1. CdEuGeS4 (Ama2): r2SCAN+rVV10 Eu spin magnetic moment ms 6.82 μ_B
2. EuIr2Si2 (I4/mmm): r2SCAN meta-GGA Eu spin magnetic moment ms 6.67 μ_B
3. rock-salt europium monoxide: AM05 Eu spin magnetic moment ms 6.51 μ_B [measured: ordered moment = 6.9 μB (rock salt, for Eu)]
4. EuKSiS4 (P21): r2SCAN0 Eu spin magnetic moment ms 6.11 μ_B